DFT results

An O atom (bonded to 1 In, 1 Ga and 1 Zn; 3.10 Å from the defect) at interstitial H (charge +1; as a hydroxyl; nearest metals Zn at 2.5 Å, Zn at 2.5 Å, In at 2.7 Å, Ga at 3.0 Å and Ga at 3.0 Å) in amorphous InGaZnO4 (cooled at 270 K/ps) was studied in LAK on r2SCAN geometries (remark: such values missed their lab check; a learned potential made the glass), where its quadrupole coupling C_Q of ¹⁷O equals 5.64 MHz.